Calculated properties

## gas-phase abstraction from Nb(CH3)3Cl2 by SiCl3 to form Nb(CH3)3Cl and SiCl4
CCSD(T)//ωB97X-D3(BJ) results
remark: the same calculation in ωB97M-V missed its lab check on transition metals' reaction enthalpies
enthalpy of reaction at 298 K: -77.3 kJ mol⁻¹